crystal; space group; case; method; remark; formation energy [eV]
Ti6BSi2; P-62m, No. 189; neutral titanium vacancy (V_Ti) (11-fold site), 27-atom supercell, elemental reference states; SevenNet-0 (machine-learned potential); -; 2.66
In2ScYN4; P4/mmm, No. 123; neutral nitrogen vacancy (V_N) (next to 2 In and 4 Y), 32-atom supercell, elemental reference states; PBEsol; -; 2.26
Sr2H3I; P-3m1, No. 164; neutral hydrogen vacancy (V_H) (12-fold site), 24-atom supercell, elemental reference states; PBE; -; 0.90
silicon carbide; I4/mmm, No. 139; neutral silicon on the carbon site (Si_C), in-plane strain: +2% biaxial, plane: (001), cell size: 32 atoms, μ_Si at the Si-rich limit; MS2; doubtful: it includes the strain energy of another functional's geometry; 5.62
KBBF (KBe2BO3F2); R32; neutral Be vacancy, 36-atom cell, from the pure elements; PBEsol; doubtful: it includes the strain energy of another functional's geometry; 10.05
In5Ta6; P63/mmc, No. 194; neutral indium vacancy (V_In) (next to 8 Ta), supercell of 44 atoms, under tantalum-rich conditions; PET-MAD-S 1.6 (machine-learned potential); -; 2.82
NbTaN2; Amm2, No. 38; neutral tantalum vacancy (V_Ta), in-plane strain: +3% biaxial, plane: (11-20), cell size: 32 atoms, μi = μi(pure element); PET-OMAD-S (machine-learned potential); -; 1.88
LaAsTe; Pnma, No. 62; neutral arsenic vacancy (V_As), 24-atom supercell, elemental reference states; PET-MAD-S 1.6 (machine-learned potential); -; 1.33